Simulation summary

Within LAK on r2SCAN geometries, an O atom (bonded to 3 Ga; 3.63 Å from the defect) at an O vacancy (charge 0; the missing O was bonded to 1 In and 2 Ga; nearest metals Ga at 1.6 Å, Ga at 1.8 Å, In at 2.3 Å, Zn at 2.9 Å and Zn at 3.0 Å) in amorphous InGaZnO4 (remark: such values missed their lab check; a learned potential made the glass) is found to have a C_Q (e²qQ/h) of ¹⁷O of 4.79 MHz.